{"formula": "Cu2K2Te5", "sg": "Cmcm, orthorhombic", "xc": "r²SCAN+rVV10", "average net Bader charge per K atom [e]": 0.79, "average net Bader charge per Cu atom [e]": 0.20, "average net Bader charge per Te atom [e]": -0.40}
{"formula": "ZrNbAu", "sg": "P4/nmm", "xc": "r2SCAN", "average net Bader charge per Zr atom [e]": 1.32, "average net Bader charge per Nb atom [e]": -0.30, "average net Bader charge per Au atom [e]": -1.02}
{"formula": "Cl7Mn2Rb2Tl", "sg": "I4/mmm, tetragonal", "xc": "r²SCAN+U+rVV10", "average net Bader charge per Rb atom [e]": 0.87, "average net Bader charge per Tl atom [e]": 0.80, "average net Bader charge per Mn atom [e]": 1.46, "average net Bader charge per Cl atom [e]": -0.78}
{"formula": "AlGaHf2Ni4", "sg": "P-3m1, trigonal", "xc": "r2SCAN", "average net Bader charge per Hf atom [e]": 1.69, "average net Bader charge per Ni atom [e]": -1.26, "average net Bader charge per Ga atom [e]": 0.01, "average net Bader charge per Al atom [e]": 1.66}
{"formula": "Cu2O6RhSe", "sg": "C2/c, monoclinic", "xc": "r²SCAN+U", "average net Bader charge per Cu atom [e]": 1.04, "average net Bader charge per Rh atom [e]": 1.55, "average net Bader charge per Se atom [e]": 2.41, "average net Bader charge per O atom [e]": -1.01}
{"formula": "C11H24N2O4", "sg": "P1, triclinic", "xc": "r²SCAN+rVV10", "average net Bader charge per C atom [e]": 0.38, "average net Bader charge per H atom [e]": 0.14, "average net Bader charge per O atom [e]": -1.28, "average net Bader charge per N atom [e]": -1.18}
{"formula": "Hg19Rb5", "sg": "I4/m, tetragonal", "xc": "r2SCAN", "average net Bader charge per Rb atom [e]": 0.78, "average net Bader charge per Hg atom [e]": -0.20}
{"formula": "Ba2N2Te", "sg": "C2/m, monoclinic", "xc": "r²SCAN+rVV10", "average net Bader charge per Ba atom [e]": 1.39, "average net Bader charge per N atom [e]": -0.70, "average net Bader charge per Te atom [e]": -1.38}
{"formula": "C22H24Cl2N2O4", "sg": "P-1, triclinic", "xc": "r²SCAN+rVV10", "average net Bader charge per C atom [e]": 0.25, "average net Bader charge per H atom [e]": 0.11, "average net Bader charge per O atom [e]": -1.21, "average net Bader charge per N atom [e]": -1.37, "average net Bader charge per Cl atom [e]": -0.28}
{"formula": "Cr2MnSi6", "sg": "C222, orthorhombic", "xc": "r2SCAN", "average net Bader charge per Cr atom [e]": 0.44, "average net Bader charge per Mn atom [e]": 0.16, "average net Bader charge per Si atom [e]": -0.17}
{"formula": "C2H8Br2CdN4S2", "sg": "Pnma, orthorhombic", "xc": "r²SCAN+rVV10", "average net Bader charge per Cd atom [e]": 0.99, "average net Bader charge per C atom [e]": 1.05, "average net Bader charge per N atom [e]": -1.30, "average net Bader charge per H atom [e]": 0.47, "average net Bader charge per S atom [e]": -0.16, "average net Bader charge per Br atom [e]": -0.66}
{"formula": "K3Tl2AgCl6", "sg": "C2/m", "xc": "r²SCAN+rVV10", "average net Bader charge per K atom [e]": 0.85, "average net Bader charge per Tl atom [e]": 0.71, "average net Bader charge per Ag atom [e]": 0.62, "average net Bader charge per Cl atom [e]": -0.77}
{"formula": "AuSr3Zn", "sg": "Pmmn, orthorhombic", "xc": "r2SCAN", "average net Bader charge per Sr atom [e]": 1.14, "average net Bader charge per Au atom [e]": -1.98, "average net Bader charge per Zn atom [e]": -1.44}
{"formula": "As2Pd3Rh", "sg": "Ibam, orthorhombic", "xc": "r2SCAN", "average net Bader charge per Rh atom [e]": -0.14, "average net Bader charge per Pd atom [e]": -0.03, "average net Bader charge per As atom [e]": 0.12}
{"formula": "Ba4CaCr4Cu2F28", "sg": "C2, monoclinic", "xc": "r²SCAN+U", "average net Bader charge per Ba atom [e]": 1.77, "average net Bader charge per Ca atom [e]": 1.70, "average net Bader charge per Cu atom [e]": 1.45, "average net Bader charge per Cr atom [e]": 2.18, "average net Bader charge per F atom [e]": -0.73}
{"formula": "Ti2CrSi2", "sg": "P4/mbm", "xc": "r2SCAN", "average net Bader charge per Ti atom [e]": 1.27, "average net Bader charge per Cr atom [e]": 0.20, "average net Bader charge per Si atom [e]": -1.37}